DFT results

crystal, space group, method, result
K3Co2F7, C2, HSE, largest sphere-integrated Co moment magnitude 2.63 Bohr magnetons
steedeite (NaMn₂H₂Si₃BO₁₁), -, HSE, largest sphere-integrated Mn moment magnitude 4.29 Bohr magnetons
CrWO₄, Pc, HSE, largest sphere-integrated Cr moment magnitude 2.55 Bohr magnetons; largest sphere-integrated W moment magnitude 0.40 Bohr magnetons
Sr₂CoSnO₆, P4/mmm, HSE, largest sphere-integrated Co moment magnitude 2.59 Bohr magnetons; largest sphere-integrated O moment magnitude 0.32 Bohr magnetons
Ge₂VI₆, C2/m, HSE, largest sphere-integrated V moment magnitude 2.70 Bohr magnetons
BiCu3O2(SeO3)2Cl, Pmmn, HSE, largest sphere-integrated Cu moment magnitude 0.75 Bohr magnetons; largest sphere-integrated O moment magnitude 0.19 Bohr magnetons
Ag3NiCl8, C2/m, HSE, largest sphere-integrated Ni moment magnitude 1.70 Bohr magnetons; largest sphere-integrated Ag moment magnitude 0.41 Bohr magnetons; largest sphere-integrated Cl moment magnitude 0.27 Bohr magnetons
Fe3V2Sb(PO4)6, R3, HSE, largest sphere-integrated Fe moment magnitude 4.06 Bohr magnetons; largest sphere-integrated V moment magnitude 2.29 Bohr magnetons
Ca₅AgCl₁₂, C2/m, HSE, largest sphere-integrated Ag moment magnitude 0.43 Bohr magnetons; largest sphere-integrated Cl moment magnitude 0.12 Bohr magnetons
FeGeMoO₆, P4₂nm, HSE, largest sphere-integrated Fe moment magnitude 4.03 Bohr magnetons; largest sphere-integrated Mo moment magnitude 0.53 Bohr magnetons
CrIrSbO₆, P4₂nm, HSE, largest sphere-integrated Cr moment magnitude 2.43 Bohr magnetons; largest sphere-integrated Ir moment magnitude 0.48 Bohr magnetons
NaLiCuF₄, Imma, HSE, largest sphere-integrated Cu moment magnitude 0.82 Bohr magnetons